First-principles data

Task: estimate the r²SCAN result for an isolated sheet of SnGeO3 (space group P2_1/c) (2 layers).
Answer: direction-averaged hole mass m_h (harmonic mean) 1.083 m₀

Q: What does GGA-PBEsol give for Sn2Ge3SeTe4 (space group R3m) (remark: doubtful: the gap is so narrow that the bands may be inverted)?
A: The direction-averaged hole mass m_h (harmonic mean) is 0.226 m₀.

Q: What does LDA give for NaCu3ZrTeSeS2 (space group Cm)?
A: The direction-averaged hole mass m_h (harmonic mean) is 0.647 m₀.

Q: What does SOGGA give for Ba2UMnS5O (space group I4mm) (remark: doubtful: the gap is so narrow that the bands may be inverted)?
A: The direction-averaged hole mass m_h (harmonic mean) is 1.832 m₀.

Q: What does r²SCAN give for BaSrAg4Sn2S4Se4 (space group P2)?
A: The direction-averaged hole mass m_h (harmonic mean) is 0.400 m₀ and the mixing enthalpy with respect to C2 BaAg2SnS2Se2 and C2 SrAg2SnS2Se2 is -0.406 meV/atom.

Q: What does TASK give for Pb4AsI5 (space group C2/m)?
A: The direction-averaged hole mass m_h (harmonic mean) is 0.290 m₀.

Q: What does rVV10 give for an isolated sheet of LaH2Cl (space group R-3m) (3 layers)?
A: The direction-averaged hole mass m_h (harmonic mean) is 0.377 m₀.

Task: estimate the rVV10 result for a sheet of PdP2S6 (space group C2) (2 layers).
Answer: direction-averaged hole mass m_h (harmonic mean) 0.769 m₀

Task: estimate the r²SCAN result for K4AuCuAsP (space group Cm).
Answer: direction-averaged hole mass m_h (harmonic mean) 1.732 m₀, G_H 12.65 GPa, VRH Young's modulus 32.49 GPa, mixing enthalpy with respect to C2/m K4AuCuAs2 and C2/m K4AuCuP2 0.307 meV/atom, Hill-averaged Poisson ratio 0.284 and polycrystalline longitudinal sound velocity 3.269 km/s

Q: What does HISS give for CsScCdBr6 (space group P312) (remark: doubtful)?
A: The direction-averaged hole mass m_h (harmonic mean) is 3.865 m₀.

Q: What does GAM give for a sheet of CdHgTe2 (space group P21/c) (2 layers)?
A: The direction-averaged hole mass m_h (harmonic mean) is 0.272 m₀.

Task: estimate the LAK result for YNbO4 (space group I4_1/amd).
Answer: direction-averaged hole mass m_h (harmonic mean) 1.576 m₀

Task: estimate the r²SCAN+rVV10 result for double perovskite Ca2AlTaO6 (remark: doubtful).
Answer: direction-averaged hole mass m_h (harmonic mean) 3.600 m₀

Q: What does r²SCAN give for BaAl2S4 (space group I422) (remark: doubtful)?
A: The direction-averaged hole mass m_h (harmonic mean) is 1.793 m₀.

Task: estimate the WC result for Al2PAs (space group I-42d).
Answer: direction-averaged hole mass m_h (harmonic mean) 0.282 m₀

Q: What does r²SCAN+D3(BJ) give for RbPtO6I (space group P312) (remark: doubtful)?
A: The direction-averaged hole mass m_h (harmonic mean) is 9.273 m₀.

Task: estimate the WC result for Ga2SeSTe (space group Cc).
Answer: direction-averaged hole mass m_h (harmonic mean) 0.423 m₀ and mixing enthalpy with respect to I41md Ga2Se2Te and I41md Ga2S2Te -0.489 meV/atom

Q: What does TM give for HfSn3S4Se4 (space group Cm)?
A: The direction-averaged hole mass m_h (harmonic mean) is 0.545 m₀.

Task: estimate the rVV10 result for an isolated sheet of CdAt2 (space group R-3m) (2 layers).
Answer: direction-averaged hole mass m_h (harmonic mean) 0.625 m₀

Task: estimate the PBEsol+D3(BJ) result for Al2BP2As (space group P3m1).
Answer: direction-averaged hole mass m_h (harmonic mean) 0.274 m₀

Q: What does GGA-PBEsol give for K4IBrCl2F4 (space group Amm2)?
A: The direction-averaged hole mass m_h (harmonic mean) is 1.500 m₀ and the mixing enthalpy with respect to I4mm K2BrClF2 and I4mm K2IClF2 is -0.566 meV/atom.

Task: estimate the MS1 result for BaPb4Te2S3 (space group Imm2).
Answer: direction-averaged hole mass m_h (harmonic mean) 0.160 m₀

Task: estimate the LDA result for CsAgS3 (space group C2/c) (remark: doubtful).
Answer: direction-averaged hole mass m_h (harmonic mean) 1.335 m₀

Task: estimate the rev-vdW-DF2 result for an isolated sheet of Po2Bi2S (space group R-3m) (1 layer).
Answer: direction-averaged hole mass m_h (harmonic mean) 0.359 m₀

Task: estimate the r²SCAN+rVV10+SOC result for MgPb2SSe2 (space group P3m1).
Answer: direction-averaged hole mass m_h (harmonic mean) 0.174 m₀

Q: What does LDA give for an isolated sheet of Pt2S3Se (space group C2/m) (1 layer) (remark: doubtful)?
A: The direction-averaged hole mass m_h (harmonic mean) is 0.680 m₀.

Task: estimate the r²SCAN+D3(BJ) result for HfZrSSe3 (space group Cm).
Answer: direction-averaged hole mass m_h (harmonic mean) 0.301 m₀

Q: What does GGA-PBEsol give for TlHF2 (space group C2/m) (remark: doubtful)?
A: The direction-averaged hole mass m_h (harmonic mean) is 3.092 m₀.

Q: What does GGA-PBEsol give for YScCu2O2Te2 (space group P4mm) (remark: doubtful)?
A: The direction-averaged hole mass m_h (harmonic mean) is 0.425 m₀.

Task: estimate the GGA-PBEsol result for InAl3P3Sb (space group Cm).
Answer: direction-averaged hole mass m_h (harmonic mean) 0.259 m₀

Task: estimate the r²SCAN result for CaSn4O9 (space group C2).
Answer: direction-averaged hole mass m_h (harmonic mean) 4.108 m₀

Q: What does r²SCAN+D4 give for InAl2P2As (space group I-4m2)?
A: The direction-averaged hole mass m_h (harmonic mean) is 0.284 m₀.